Simulation summary

The Si<sub>N</sub> defect in h-BN (growth conditions chosen to minimise the dopant's formation energy, chemical potentials of 0 eV (Si) and -2.75 eV (N) referenced to the elements) was studied in r2SCAN+rVV10 with HSE06 band edges (remark: not converged with the cell's size; the defect may not keep this charge in a larger cell; an unsure finite-size correction; not checked against measurements), where its formation energy with Fermi level at valence band top (charge +4) equals 4.58 eV. The K<sub>Ta</sub> defect in B-Ta<sub>2</sub>O<sub>5</sub> in C2/c (growth conditions chosen to minimise the dopant's formation energy, chemical potentials of -3.67 eV (K) and -8.07 eV (Ta) referenced to the elements) was studied in r2SCAN with HSE06 band edges (remark: not converged with the cell's size; not checked against measurements), where its formation energy with Fermi level at valence band top (charge +4) equals 2.71 eV, its formation energy with Fermi level at valence band top (charge +3) equals 4.18 eV, its formation energy with Fermi level at valence band top (charge +1) equals 5.43 eV, its formation energy with Fermi level at valence band top (charge 0) equals 7.15 eV, its formation energy with Fermi level at valence band top (charge -1) equals 8.55 eV and its formation energy with Fermi level at valence band top (charge -3) equals 13.58 eV. Within r2SCAN with HSE06 band edges, the Hf<sub>In</sub> defect in bixbyite In<sub>2</sub>O<sub>3</sub> in Ia-3 (at the 24d position, 6 × O at ⟨d⟩ = 2.19 Å, dopant-favourable limit of the growth conditions (Δμ_Hf = -5.26 eV, Δμ_In = -0.02 eV, zero = pure element)) (remark: not checked against measurements) is found to have a formation energy with Fermi level at valence band top (charge +1) of -2.84 eV and a formation energy with Fermi level in mid gap of -1.54 eV. Re on Si's site in 4H-SiC in P63mc (on the 2b site with 4 C neighbours at a mean 1.89 Å, in the growth that favours it most, with chemical potentials relative to the elements of -0.13 eV for Re and -0.59 eV for Si) was studied in r2SCAN with HSE06 band edges (remark: not checked against measurements), where its formation energy with Fermi level at valence band top (charge +2) equals 2.01 eV, its formation energy with Fermi level at valence band top (charge +1) equals 2.39 eV, its formation energy with Fermi level at valence band top (charge 0) equals 4.47 eV, its formation energy with Fermi level at valence band top (charge -1) equals 7.14 eV, its formation energy with Fermi level at valence band top (charge -2) equals 10.79 eV and its formation energy with Fermi level in mid gap equals 3.96 eV. Within r2SCAN+rVV10 with HSE06 band edges, the H<sub>S</sub> defect in 1T-HfS<sub>2</sub> (growth conditions chosen to minimise the dopant's formation energy, chemical potentials of -0.71 eV (H) and -1.85 eV (S) referenced to the elements) (remark: not checked against measurements) is found to have a formation energy with Fermi level at valence band top (charge +1) of 0.16 eV and a formation energy with Fermi level in mid gap of 1.08 eV. Within r2SCAN+rVV10 with HSE06 band edges, the Zn<sub>i</sub> defect in romarchite (SnO) (optimal growth conditions for doping, Zn at -0.41 eV on a chemical-potential scale where the pure element is 0) (remark: an unsure finite-size correction; a lower state may be missing; not checked against measurements) is found to have a formation energy with Fermi level at valence band top (charge +2) of 2.46 eV and a formation energy with Fermi level in mid gap of 2.73 eV. Within r2SCAN with HSE06 band edges, interstitial Ar in cubic Y2O3 in Ia-3 (in the growth that favours it most, with chemical potentials relative to the elements of 0 eV for Ar) (remark: a lower state may be missing; the guest may have taken a host atom's site; not checked against measurements) is found to have a formation energy with Fermi level at valence band top (charge +2) of 2.38 eV. The Ta<sub>Ga</sub> defect in rhombohedral ZnInGaO<sub>4</sub> in R3m (growth conditions chosen to minimise the dopant's formation energy, chemical potentials of -3.48 eV (Ta) and -0.8 eV (Ga) referenced to the elements) was studied in r2SCAN with HSE06 band edges (remark: not checked against measurements), where its formation energy with Fermi level at valence band top (charge +2) equals -4.21 eV and its formation energy with Fermi level in mid gap equals -1.18 eV. Within r2SCAN with HSE06 band edges, the Si<sub>O</sub> defect in fluorite CeO<sub>2</sub> (growth conditions chosen to minimise the dopant's formation energy, chemical potentials of -2.89 eV (Si) and -3.28 eV (O) referenced to the elements) (remark: an unsure finite-size correction; not checked against measurements) is found to have a formation energy with Fermi level at valence band top (charge +6) of -12.93 eV and a formation energy with Fermi level in mid gap of -2.04 eV. The C<sub>i</sub> defect in GaN (optimal growth conditions for doping, C at 0 eV on a chemical-potential scale where the pure element is 0) was studied in r2SCAN with HSE06 band edges (remark: a lower state may be missing; an unsure finite-size correction; not checked against measurements), where its formation energy with Fermi level at valence band top (charge +4) equals 1.53 eV and its formation energy with Fermi level at valence band top (charge +3) equals 2.62 eV. The Sb<sub>W</sub> defect in 2H-WSe<sub>2</sub> in P6<sub>3</sub>/mmc (growth conditions chosen to minimise the dopant's formation energy, chemical potentials of -0.71 eV (Sb) and -1.82 eV (W) referenced to the elements) was studied in r2SCAN+rVV10 with HSE06 band edges (remark: not checked against measurements), where its formation energy with Fermi level at valence band top (charge +1) equals 3.53 eV, its formation energy with Fermi level at valence band top (charge 0) equals 3.52 eV, its formation energy with Fermi level at valence band top (charge -1) equals 4.07 eV, its formation energy with Fermi level at valence band top (charge -2) equals 5.46 eV and its formation energy with Fermi level in mid gap equals 3.32 eV. The Fe<sub>Ga</sub> defect in β-Ga<sub>2</sub>O<sub>3</sub> in C2/m (4i Wyckoff site, 6 O neighbours, mean distance 2.00 Å, most favourable growth conditions, Δμ_Fe = -2.59 eV and Δμ_Ga = -3.57 eV relative to the elemental phases) was studied in r2SCAN with HSE06 band edges (remark: not checked against measurements), where its formation energy with Fermi level at valence band top (charge +2) equals -1.90 eV, its formation energy with Fermi level at valence band top (charge +1) equals -1.08 eV, its formation energy with Fermi level at valence band top (charge 0) equals 0.28 eV, its formation energy with Fermi level at valence band top (charge -1) equals 4.29 eV and its formation energy with Fermi level in mid gap equals 0.28 eV. The C<sub>i</sub> defect in sellaite (MgF<sub>2</sub>) (optimal growth conditions for doping, C at 0 eV on a chemical-potential scale where the pure element is 0) was studied in r2SCAN with HSE06 band edges (remark: a lower state may be missing; the guest may have taken a host atom's site; an unsure finite-size correction; not checked against measurements), where its formation energy with Fermi level at valence band top (charge -3) equals 33.37 eV. Interstitial Ru in B-Nb2O5 in C2/c (in the growth that favours it most, with chemical potentials relative to the elements of 0 eV for Ru) was studied in r2SCAN with HSE06 band edges (remark: a lower state may be missing; an unsure finite-size correction; not checked against measurements), where its formation energy with Fermi level at valence band top (charge +6) equals -11.24 eV, its formation energy with Fermi level at valence band top (charge +5) equals -10.70 eV and its formation energy with Fermi level at valence band top (charge +4) equals -8.96 eV. Gd on Si's site in zinc-blende GeSi in F-43m (with chemical potentials relative to the elements of 0 eV for Gd and 0 eV for Si) was studied in r2SCAN with HSE06 band edges (remark: not converged with the cell's size; the guest's 4f shell is frozen; not checked against measurements), where its formation energy with Fermi level at valence band top (charge +1) equals 1.48 eV, its formation energy with Fermi level at valence band top (charge 0) equals 1.86 eV, its formation energy with Fermi level at valence band top (charge -1) equals 2.36 eV and its formation energy with Fermi level in mid gap equals 1.81 eV. Within r2SCAN with HSE06 band edges, the Pt<sub>i</sub> defect in A-type La<sub>2</sub>O<sub>3</sub> (optimal growth conditions for doping, Pt at 0 eV on a chemical-potential scale where the pure element is 0) (remark: a lower state may be missing; an unsure finite-size correction; not checked against measurements) is found to have a formation energy with Fermi level at valence band top (charge +4) of -4.12 eV.